Computed values

DFT-PBE predicts that a neutral Bi-on-Sb antisite (Bi_Sb) in a sheet of BiSbSeTe2 (20 atoms per supercell) has an IP of 5.3 eV.

DFT-PBEsol predicts that Ge replacing Sb (Ge_Sb) in In3P2Sb [P3m1] (biaxial ε∥ = +2% in (0001) ({111} in cubic indices), 1/4 substitution) (remark: doubtful) has a substitution energy E_sub of 0.6 eV.

HSEsol gives C replacing N (C_N) (next to 3 Al and 1 Ga) in ordered In0.25Ga0.25Al0.5N [Pm] (12.5% C substitution) a theoretical gap between the highest occupied and lowest unoccupied levels of 0.000 eV, a total magnetic moment per cell of 1 μB and a maximum atom-resolved spin moment of 0.327 μB.

HSE06@PBE predicts that a (11-20) film of cadmium sulfide (approximately 8 Å thick, with Se on the outermost S sites) has a theoretical VBM–CBM gap of 2.6 eV.

DFT-PBEsol gives a (110) film of CoAgAl2 (thickness t ≈ 8 Å (ordered-cell indices)) a magnetization M of 0.0 μB per atom.

DFT-PBEsol predicts that BaSrTiPbO6 [Cm] has a mean interatomic distance between lead and its 6 nearest neighbouring atoms of 2.158 Å and a mean interatomic distance between titanium and its 6 nearest neighbouring atoms of 1.966 Å.

DFT-PBEsol gives a (001) film of calcium oxide (≈14-Å-thick layer) an IP of 4.1 eV.

DFT-PBEsol predicts that AgGaSeS [I212121] has a density of 5.326 g cm⁻³, a mean nearest-neighbor separation of 2.377 Å, a unit cell dimension a of 5.675 Å, a cell length b of 5.872 Å, a lattice parameter c of 10.80 Å and a mean interatomic distance between sulfur and its 4 nearest neighbouring atoms of 2.399 Å.

PBE+D3(BJ) predicts that a sheet of MoReSe4 [C2/m] (layer count 1) has a theoretical VBM–CBM gap of 0.0 eV.

DFT-PBEsol predicts that SnSi2O6 [C2] has a V/N of 14 Å3/atom.

HSE06@PBE predicts that ordered In0.5Ga0.5P (11-20) [P3m1] (t_film = 6.0 Å) has a theoretical direct band gap of 2.108 eV. In experiments on bulk In0.5Ga0.5P (alloy, F-43m), the band gap is 1.9 eV (298 K, direct, disordered, lattice-matched to GaAs, spectroscopic ellipsometry).

HSE06@PBE predicts that the (001) surface of rock-salt RbF [Fm-3m] (14.4 Å film) has an EA of 0.6 eV.